According to SevenNet-l3i5 (machine-learned potential), the (110) surface plane of zinc-blende Si₀.₅Ge₀.₅ (5.9 Å film, hydrogen-capped) has a surface energy γ relative to the bulk crystal and gas-phase H₂ of 0.279 J/m².

At the PBE level, the (0001) surface plane of 4H-germanium (6.7 Å film, hydrogen-capped) shows a surface energy γ relative to the bulk crystal and gas-phase H₂ of 0.230 J/m².

At the LDA level, the (112̄0) surface plane of ordered Sn₀.₂₅Si₀.₇₅ in P3m1, #156 (6.1 Å film, hydrogen-capped) (remark: doubtful: it includes the strain energy of another functional's geometry) shows a surface energy γ relative to the bulk crystal and gas-phase H₂ of 0.028 J/m².

According to r²SCAN, the (100) surface of Ge4Si in C2/m (17.1 Å film, hydrogen-capped) (remark: doubtful: it includes the strain energy of another functional's geometry) has a surface energy γ relative to the bulk crystal and gas-phase H₂ of 0.452 J/m².